According to harmonic transition-state theory on RPBE//rev-vdW-DF2, scission of SiH3N(CH3)2* into N(CH3)2* and SiH3* on Si-terminated MoSi2 (112) in its tetragonal form, precovered with 16.9 silicon atoms per nm² (1.24 nm² surface supercell) (remark: the surface itself rearranges; the layer has a lower arrangement that the search missed; the layer rearranges into a lower form than its reference; may be too fast, as any rise to the separated fragments isn't counted) has a base-10 logarithm of the forward reaction rate constant in s⁻¹ at 200 °C of 6.7, a base-10 logarithm of the forward reaction rate constant in s⁻¹ at 300 °C of 7.6 and a base-10 logarithm of the forward reaction rate constant in s⁻¹ at 400 °C of 8.3.
According to r²SCAN+rVV10//rev-vdW-DF2, CH2OH on C6H6-precovered Mo(110) (1.7 C6H6/nm²) (1.75 nm² surface supercell) (remark: the same calculation in rev-vdW-DF2 missed its lab check on clean surfaces; the clean surface's cell may differ in width) has a change in adsorbate binding energy from the clean surface (positive = weakened, negative = strengthened) of 0.08 eV.
At the DFT-r2SCAN level, a S interstitial defect in tetragonal Ru2Al3 (space group I4/mmm) (most stable position, S coordination: 2 Al + 4 Ru) shows a lowest of the three local vibrational mode energies of S (host atoms fixed) of 52 meV, an intermediate ħω of the three localized S modes in a rigid host lattice of 52 meV and a vibrational quantum hν of S in a rigid host (stiffest of three modes) of 54 meV.
According to DFT-r2SCAN, N on C's site next to a vacancy of C in C (space group Fd-3m) (net spin 0 μB at charge +1 and 1 μB at charge 0) (remark: may be a broken-symmetry spin state; such energies were too low in their lab check) has an Eem for electron capture at q = +1 (vertical, if radiative) of 3.78 eV, a vertical defect-to-conduction-band transition energy, initial charge 0 of 4.01 eV, a vertical PL energy, valence band hole captured by the defect at q = 0 of 0.35 eV and a vertical absorption energy for exciting a valence band electron to the defect at charge +1 of 0.58 eV.